Compound  Symmetry  Method  Remark  Result
Fr₂Cu₂TiTe₄  C222, orthorhombic  DFT (PBEsol)  -  electron effective mass m* 0.70 m_0
VCo₃Al₂  P4/mmm, tetragonal  HSE06 hybrid DFT  doubtful: the cell isn't fully relaxed  mean density of states in a window of roughly ±0.4 eV centred on E_F 0.353 states/eV per atom; spin polarization ratio near the Fermi energy 36.69 %; largest atomic spin magnetic moment 1.514 Bohr magnetons